* amorphous SiO2 with 4.1 OH per nm², band of the antisymmetric Si-O stretch of OH bonded to Si (mixed with the Si-O stretch of O bonded to Hf and Si; 2 modes per cell) at the reacting site before the step O-H* + (O)2Hf(NEtMe)2* → (O)3Hf(NEtMe)* + HNEtMe (earlier: Hf(NEtMe)4 binds at O-H and loses NEtMe as HNEtMe, then the grafted group loses NEtMe as HNEtMe to another O-H), 1.5 nm² cell: DFT-PBEsol (remark: one small patch, and a learned potential made the glass) average length of the stretching bonds 1.615 Å